Simulation summary

hydroxylated m-HfO2(001) with 7.6 bridging OH/nm², band of the Mo-O stretch of O bonded to Mo (one mode per cell) at the reacting site after the step O-H* + MoO2Cl2 → O-MoO2Cl* + HCl, cell area 1.1 nm² by rev-vdW-DF2 (remark: the product may have lower forms) => average length of the stretching bonds 1.702 Å
SiO2(101) (α-cristobalite, 4.9 single silanols/nm²), band of the Si-O stretch of O bonded to Hf and Si (mixed with the Hf-O stretch of O bonded to Hf and Si; one mode per cell) at the reacting site after the step O-HfCl3* + tBuOH → O-HfCl2(OtBu)* + HCl (earlier: HfCl4 binds at O-H and loses Cl as HCl), cell area 1.6 nm² by rev-vdW-DF2 (remark: the product may have lower forms) => average length of the stretching bonds 1.624 Å
hexagonal-phase La2O3(0001), bare, band of the antisymmetric C-H stretch of CH3 bonded to N (the higher in wavenumber of 2 such; one mode per cell) at the reacting site after the step SiMe3(NMe2) → SiMe3* + NMe2*, cell area 1.2 nm² by rev-vdW-DF2 (remark: the product may have lower forms) => average length of the stretching bonds 1.106 Å
bare AlN(10-10), band of the Al-N stretch of N bonded to Al and two C (one mode per cell) at the reacting site after the step Hf(NMe2)4 → Hf(NMe2)3* + NMe2*, cell area 0.9 nm² by rev-vdW-DF2 (remark: the product may have lower forms) => average length of the stretching bonds 1.899 Å
amorphous Si3N4 with 4.3 NH2/nm² and 4.3 NH/nm², band of the Si-N stretch of NH bonded to two Si (mixed with the Si-N stretch of NH2 bonded to Si; one mode per cell) at the reacting site after the step N-H* + Hf(NMe2)4 → N-Hf(NMe2)3* + HNMe2, cell area 1.2 nm² by GGA-PBEsol (remark: one small patch, and a learned potential made the glass; the product may have lower forms) => average length of the stretching bonds 1.725 Å
bare Mo(110), band of the antisymmetric Mo-O stretch of O bonded to C and three Mo (one mode per cell) at the reacting site before the step OMe* → O* + CH3* (earlier: OMe is adsorbed alone), 1.1 nm² cell by GGA-PBEsol => average length of the stretching bonds 2.204 Å
bare Rh(111), band of the C-H stretch of CH bonded to two C and Rh (the lower in wavenumber of 2 such; one mode per cell) at the reacting site after the step RuCp2 → Ru(C5H5)* + C5H5*, 1.0 nm² cell by GGA-PBEsol (remark: the product may have lower forms) => average length of the stretching bonds 1.099 Å
Ge(100)-(2×1), with one SH and one H on each dimer, and every SH on the same side of the row, band of the Ge-S stretch of S bonded to Ge and Mo (one mode per cell) at the reacting site after the step S-H* + MoO2Cl2 → S-MoO2Cl* + HCl, 1.3 nm² cell by r2SCAN+rVV10 (remark: the product may have lower forms) => average length of the stretching bonds 2.300 Å, Cartesian IFC between the bonded atoms in the bond direction 6.9 eV/Å²
otherwise hydrogen-saturated 2×1 silicon (001) surface, band of the Ge-H stretch of GeH bonded to Ge and two Si (one mode per cell) at the reacting site before the step Br* + H* → HBr(g) (at the two atoms of one dimer (Ge-Br and Ge-H)), cell area 2.4 nm² by rev-vdW-DF2 => average length of the stretching bonds 1.551 Å
hydroxylated α-Al2O3(0001) with a bridging OH density of 15.3 nm⁻², band of the Al-O stretch of OH bonded to two Al (the higher in wavenumber of 2 such; 3 modes per cell) at the reacting site after the step O-H* + Hf(MeCp)2Me(OMe) → O-Hf(MeCp)2(OMe)* + CH4, cell area 1.4 nm² by GGA-PBEsol (remark: the product may have lower forms) => average length of the stretching bonds 1.799 Å
InGaZnO4 (amorphous, surface OH: 6.9 nm⁻²), band of the O-H stretch of OH bonded to Ga (mixed with the O-H stretch of OH bonded to In and Zr; one mode per cell) at the reacting site after the step O-ZrCl3* + H2O → O-ZrCl2(OH)* + HCl (earlier: ZrCl4 binds at O-H and loses Cl as HCl), cell area 1.2 nm² by r2SCAN+rVV10 (remark: one small patch, and a learned potential made the glass; other bonds also changed, which the equation doesn't show; the product may have lower forms) => average length of the stretching bonds 0.962 Å, Cartesian IFC between the bonded atoms in the bond direction 50.1 eV/Å²
clean Ru(0001) surface, band of the Ru-C stretch of CH bonded to two C and Ru (one mode per cell) at the reacting site after the step RuCp2 → C10H9Ru* + H* (RuCp2 dissociates at a C-H bond of a ring), cell area 1.0 nm² by rev-vdW-DF2 (remark: the product may have lower forms) => average length of the stretching bonds 2.194 Å
clean W(110) surface, band of the C-H stretch of CH bonded to two C and two W (mixed with the C-H stretch of CH bonded to two C and W; one mode per cell) at the reacting site after the step aniline → NHPh* + H* (aniline dissociates at a bond to H), cell area 1.1 nm² by r2SCAN+rVV10 (remark: the product may have lower forms) => average length of the stretching bonds 1.094 Å, Cartesian IFC between the bonded atoms in the bond direction 29.9 eV/Å², band composition (share of the assigned motion) 54 %